* Ti2Se5S (Pm): r²SCAN+D3(BJ) TiS₃–TiSe₃ mixing energy (P21/m endmembers as reference) 5.855 meV per atom